{"formula": "alpha-quartz SiO2", "sg": "P3221", "case": "interstitial Fe, net spin 3 μB at charge -1 and 2 μB at charge -2, in a metastable form at charge -2", "xc": "HISS", "remark": "one vibration describes it poorly; from an extrapolated curve; such values missed their lab check", "HR factor, q = -2, starting at the q = -1 geometry": 92}